Computed values

crystal & case & theory & remark & optical m* for n-type carriers [m₀] & unscreened free-carrier plasma energy [eV] \\
\hline
ZnO (P63mc) with Ge on 2.78% of the Zn sites (1.2×10²¹ cm⁻³) & periodic array of neutral dopants, at the undoped r2SCAN lattice, site symmetry 3m, no spin-orbit coupling & HSE06 on r²SCAN geometries & this method missed its lab check; another form is close in energy, and other methods may prefer it & 0.515 & 2.51 \\